Calculated properties

When an H atom (of a hydroxyl; nearest O at 1.002 and 1.62 Å; its O has Ga at 1.84 Å (which has 4 O), Ga at 1.95 Å (4 O)) at an O vacancy holding two H (charge +2; as one H on metal and a hydroxyl; the missing O was bonded to 3 Ga; nearest metals Ga at 1.8 Å, Ga at 2.1 Å, Ga at 2.1 Å, Ga at 3.1 Å and Ga at 3.6 Å) in amorphous In-Ga oxide (In:Ga = 1:5) is calculated with LAK on r2SCAN geometries (remark: such values missed their lab check, which had only other elements; a learned potential made the glass), the electric quadrupole coupling constant C_Q of the ²H nucleus is 0.181 MHz and the η (EFG) is 0.12.
When an H atom (neighbours Zn at 1.66 Å (which has 3 O), Zn at 1.81 Å (3 O); nearest O at 2.36 and 2.55 Å) at an O vacancy with one H 2.2 Å away (charge -1; as H on metal; the missing O was bonded to 2 In and 1 Zn; the metals nearest to the vacant site are Zn at 1.7 Å, In at 1.7 Å, In at 1.9 Å, Zn at 3.1 Å and Zn at 3.5 Å) in amorphous In-Zn-O with In:Zn = 1:1 is calculated with r2SCAN meta-GGA (remark: such values missed their lab check, which had only other elements; a learned potential made the glass; it may ionize in a larger cell; metals trap two of the electrons, and in HSE06 such forms are almost never as stable as charge +1), the electric quadrupole coupling constant C_Q of the ²H nucleus is 0.068 MHz and the η (EFG) is 0.11.
We ran LAK on r2SCAN geometries on an H atom (neighbours Ga at 1.52 Å (which has 3 O); nearest O at 2.22 and 2.63 Å) at an O vacancy holding one H (charge -1; as H on metal; the missing O was bonded to 2 In and 2 Ga; nearest metals In at 1.8 Å, Ga at 2.0 Å, In at 2.1 Å, Ga at 2.5 Å and Ga at 3.7 Å) in amorphous In-Ga-O with In:Ga = 1:2 (remark: such values missed their lab check, which had only other elements; a learned potential made the glass; metals trap two of the electrons, and in HSE06 such forms are almost never as stable as charge +1) and found that its electric quadrupole coupling constant C_Q of the ²H nucleus is 0.094 MHz and its η (EFG) is 0.04.
We ran LAK on r2SCAN geometries on an H atom (of a hydroxyl; nearest O at 0.974 and 1.70 Å; its O has Zn at 1.98 Å (which has 4 O), Zn at 2.07 Å (4 O)) at interstitial H (charge -1; as a hydroxyl; nearest metals Zn at 2.5 Å, Zn at 2.5 Å, Ga at 2.6 Å, Ga at 2.6 Å and Ga at 2.9 Å) in amorphous multicomponent oxide with In, Ga and Zn cations in a mole ratio of 1:2:1 (remark: such values missed their lab check, which had only other elements; a learned potential made the glass; metals trap two of the electrons, and in HSE06 such forms are almost never as stable as charge +1; includes a lasting rearrangement of the glass) and found that its electric quadrupole coupling constant C_Q of the ²H nucleus is 0.255 MHz and its η (EFG) is 0.04.
When an H atom (of a hydroxyl; nearest O at 0.992 and 1.64 Å; its O has Zn at 1.99 Å (which has 4 O), Zn at 2.01 Å (4 O), Zn at 2.18 Å (3 O)) at interstitial H (charge -1; as a hydroxyl; nearest metals Zn at 2.3 Å, Zn at 2.5 Å, Zn at 2.6 Å, Zn at 2.6 Å and Ga at 2.8 Å) in amorphous Ga-Zn-O with Ga:Zn = 1:1 is calculated with r2SCAN meta-GGA (remark: such values missed their lab check, which had only other elements; a learned potential made the glass; metals trap two of the electrons), the electric quadrupole coupling constant C_Q of the ²H nucleus is 0.209 MHz and the η (EFG) is 0.07.
We ran LAK on r2SCAN geometries on an H atom (of a hydroxyl; nearest O at 1.022 and 1.55 Å; its O has Zn at 1.93 Å (which has 4 O), Zn at 1.93 Å (4 O)) at interstitial H (charge -1; as a hydroxyl; nearest metals Zn at 2.4 Å, Zn at 2.6 Å, Zn at 2.7 Å, Zn at 2.9 Å and Zn at 3.0 Å) in amorphous In-Zn-O with In:Zn = 1:5 (remark: such values missed their lab check, which had only other elements; a learned potential made the glass; it may ionize in a larger cell; metals trap two of the electrons, and in HSE06 such forms are almost never as stable as charge +1) and found that its electric quadrupole coupling constant C_Q of the ²H nucleus is 0.143 MHz and its η (EFG) is 0.06.
When an H atom (of a hydroxyl; nearest O at 0.983 and 1.99 Å; its O has Zn at 1.99 Å (which has 4 O), In at 2.30 Å (6 O), In at 2.46 Å (6 O)) at interstitial H (charge +1; as a hydroxyl; nearest metals Zn at 2.4 Å, Zn at 2.6 Å, In at 2.7 Å, In at 2.9 Å and In at 2.9 Å) in amorphous In-Zn-O with In:Zn = 2:1 is calculated with LAK on r2SCAN geometries (remark: such values missed their lab check, which had only other elements; a learned potential made the glass), the electric quadrupole coupling constant C_Q of the ²H nucleus is 0.241 MHz and the η (EFG) is 0.04.
We ran r2SCAN meta-GGA on an H atom (of a hydroxyl; nearest O at 0.999 and 1.68 Å; its O has Ga at 1.93 Å (which has 5 O), Zn at 1.99 Å (3 O), In at 2.45 Å (5 O)) at interstitial H (charge -1; as a hydroxyl; nearest metals Ga at 2.4 Å, Zn at 2.5 Å, Ga at 2.8 Å, In at 2.8 Å and Zn at 3.0 Å) in amorphous multicomponent oxide with In, Ga and Zn cations in a mole ratio of 1:4:1 (remark: such values missed their lab check, which had only other elements; a learned potential made the glass; metals trap two of the electrons, and in HSE06 such forms are almost never as stable as charge +1) and found that its electric quadrupole coupling constant C_Q of the ²H nucleus is 0.197 MHz and its η (EFG) is 0.07.